Simulation summary

We ran DFT-PBEsol on the (010) MgAg₅Ga₆ surface in C2/m (4.4 Å slab) (remark: doubtful) and found that its density of states within about 0.2 eV of the Fermi level is 0.522 states/eV per atom.

When the (010) Ca₃Ni₂Ga₄ surface in C2/m (8.6 Å slab) is calculated with hybrid DFT (HSE06), the density of states within about 0.2 eV of the Fermi level is 0.365 states/eV per atom.

We ran hybrid DFT (HSE06) on the (10-10) Fe₂Co₃Ge surface in P-3m1 (3.4 Å slab) (remark: doubtful: the cells may be in different spin or electronic states, so their differences needn't come from the stated change) and found that its density of states within about 0.2 eV of the Fermi level is 0.195 states/eV per atom, its spin polarisation near the Fermi level is 14.49 % and its largest spin moment on one atom is 3.367 μB.

When the (111) Rh₃Ga surface in Pm-3m (13.1 Å slab) is calculated with HSE12s, the density of states within about 0.2 eV of the Fermi level is 0.643 states/eV per atom.

When the (010) RuSnSe surface in P2₁/c (9.4 Å slab) is calculated with hybrid DFT (HSE06), the density of states within about 0.2 eV of the Fermi level is 0.382 states/eV per atom.

We ran r2SCAN+D3(BJ) on the (100) Au₂Ag surface in Cmcm (10.2 Å slab) and found that its density of states within about 0.2 eV of the Fermi level is 0.265 states/eV per atom.

When a (11-20) slab of Ba₃Au (film thickness ~14 Å) is calculated with BEEF-vdW, the density of states within about 0.2 eV of the Fermi level is 1.263 states/eV per atom.

When TaCu5 in P4/mmm is calculated with DFT (r2SCAN), the density of states within about 0.2 eV of the Fermi level is 0.488 states/eV per atom.

We ran DFT (r2SCAN) on the (100) EuGa₂Al₂ surface in I4/mmm (8.4 Å slab) (remark: doubtful) and found that its density of states within about 0.2 eV of the Fermi level is 0.456 states/eV per atom.

When the (101) YbCuSb₂ surface in P4/nmm (11.7 Å slab) is calculated with hybrid DFT (HSE06), the density of states within about 0.2 eV of the Fermi level is 0.336 states/eV per atom.

We ran HISS on the (11-20) Sc₄InC₂S surface in P-6m2 (5.0 Å slab) and found that its density of states within about 0.2 eV of the Fermi level is 0.209 states/eV per atom.

We ran DFT-PBEsol on B2 RhGa in Pm-3m and found that its density of states within about 0.2 eV of the Fermi level is 0.410 states/eV per atom and its mean Fermi velocity is 4.575 10⁵ m/s.

We ran HISS on the (10-10) Ca₃ZnAl₃Ge₂ surface in P-62m (12.1 Å slab) and found that its density of states within about 0.2 eV of the Fermi level is 0.170 states/eV per atom.

We ran r2SCAN+D3(BJ) on the (010) TiRu₃P₂ surface in Pmc2₁ (6.8 Å slab) (remark: doubtful: the average over energy may be far from the value at the Fermi level itself, and can even change the other way) and found that its density of states within about 0.2 eV of the Fermi level is 0.550 states/eV per atom.

We ran TASK on MnFeAl₂ in I-4m2 and found that its density of states within about 0.2 eV of the Fermi level is 0.469 states/eV per atom, its mean Fermi velocity is 4.738 10⁵ m/s, its spin polarisation near the Fermi level is -64.02 % and its largest spin moment on one atom is 3.266 μB.

When HfNiAuAl in P-3m1 is calculated with DFT (r2SCAN), the density of states within about 0.2 eV of the Fermi level is 0.434 states/eV per atom.

We ran HISS on Pt₅PdZn₄ in P4/mmm and found that its density of states within about 0.2 eV of the Fermi level is 0.278 states/eV per atom.

We ran optB88-vdW on a sheet of HfSbSe4 in C2/m (2 layers) and found that its density of states within about 0.2 eV of the Fermi level is 0.429 states/eV per atom.

We ran optPBE-vdW on Ta₃W₄Mo in P4/mmm and found that its density of states within about 0.2 eV of the Fermi level is 0.479 states/eV per atom.

When a (110) slab of MgY₂Ag (thickness ~10 Å, Au replacing the outermost Ag atoms) is calculated with DFT (r2SCAN), the density of states within about 0.2 eV of the Fermi level is 0.942 states/eV per atom.

We ran MVS on the (001) HfGaAl surface in P4/nmm (7.0 Å slab) and found that its density of states within about 0.2 eV of the Fermi level is 0.708 states/eV per atom.

We ran DFT (r2SCAN) on the (10-11) surface of RuCu2Al6 in P-3m1 (9.9 Å film) and found that its density of states within about 0.2 eV of the Fermi level is 0.467 states/eV per atom.

When the (110) surface of MgPtNiAl in F-43m (12.8 Å film) is calculated with DFT (r2SCAN), the density of states within about 0.2 eV of the Fermi level is 0.491 states/eV per atom.

We ran DFT-PBEsol on the (001) TiNiP surface in Pnma (6.9 Å slab) and found that its density of states within about 0.2 eV of the Fermi level is 0.853 states/eV per atom, its spin polarisation near the Fermi level is 8.53 % and its largest spin moment on one atom is 0.455 μB.